Calculated properties

Crystal	Symmetry	System	Functional	Result
V2Si	I4/mcm, No. 140	-	GGA-PBEsol	density of states within about 0.2 eV of the Fermi level 1.107 states/eV per atom
Cu3In2	C2/m	-	r²SCAN	density of states within about 0.2 eV of the Fermi level 0.233 states/eV per atom; energy relative to the P-3m1 structure 67.87 meV/atom
BaPdP	P63/mmc, No. 194	-	AM05	density of states within about 0.2 eV of the Fermi level 0.629 states/eV per atom
MnFe2Si	Fm-3m	-1% biaxial strain in the (001) plane	GGA-PBEsol	density of states within about 0.2 eV of the Fermi level 0.943 states/eV per atom; mean Fermi velocity 1.360 10⁵ m/s; spin polarisation near the Fermi level 97.60 %; largest spin moment on one atom 2.405 μB; magnetocrystalline anisotropy (positive for an easy axis) -0.005 meV/atom; magnetocrystalline anisotropy per volume (positive for an easy axis) -0.078 MJ/m³